Simulation summary

ordered BaI0.25Cl1.75 [Pm, No. 6]
functional: LDA
mean electronic relative permittivity: 3.714
long-wavelength refractive index (mean over directions): 1.927

rhombohedral perovskite BiAlO3
functional: PBE
mean electronic relative permittivity: 6.018
long-wavelength refractive index (mean over directions): 2.453
birefringence (extraordinary less ordinary index): -0.068